Simulation summary

a-InGaZnO4 cooled at a rate of 270 × 10¹² K/s, O atom (bonded to 2 In and 1 Ga; 3.05 Å from the defect) at interstitial H (charge +1; as a hydroxyl; nearest metals In at 2.6 Å, In at 2.7 Å, In at 2.8 Å, Ga at 2.8 Å and Zn at 2.9 Å)
functional: r2SCAN
remark: such values missed their lab check; a learned potential made the glass; includes a lasting rearrangement of the glass
¹⁷O quadrupolar coupling constant C_Q: 5.31 MHz
η (EFG): 0.42